First-principles data

With HSE06 on r2SCAN geometries, we obtain for lithium interstitial at the As-core 30-degree Shockley partial in gallium(III) arsenide (space group No. 216) (Burgers vector 1/6⟨112⟩, line along ⟨110⟩, glide plane (111), core structure: glide set, with its core atoms paired along the line, one defect per 16.0 Å of line) (remark: not checked against measurements; includes the potential of a charged line, which depends on the cell) a Fermi level above the bulk VBM at which the defect at the core changes between charge states +1 and -1 of 0.43 eV.